Ta3B4 (No. 71) by PBEsol + Boltzmann transport (remark: the same calculation in r2SCAN missed its lab check) => a-axis phonon-limited resistivity at 295 K 7.24 μΩ·cm, phonon-limited electrical resistivity along b at 295 K 9.40 μΩ·cm, c-axis phonon-limited resistivity at 295 K 10.4 μΩ·cm, directionally averaged electron-phonon resistivity at 295 K 8.82 μΩ·cm